Simulation summary

Compound, Case, Method, Remark, Quadrupole coupling C_Q of ¹⁷O [MHz]
low-density a-InGaZnO4 model with ρ = 4.75 g·cm⁻³, "O atom (bonded to 1 In, 2 Ga and 1 Zn; 2.92 Å from the defect) at an O vacancy holding one H (charge +1; as H on metal; the missing O was bonded to 2 In and 1 Zn; nearest metals In at 2.1 Å, Zn at 2.5 Å, In at 2.6 Å, Zn at 2.9 Å and Zn at 3.7 Å)", LAK on r²SCAN geometries, such values missed their lab check; a learned potential made the glass, 4.20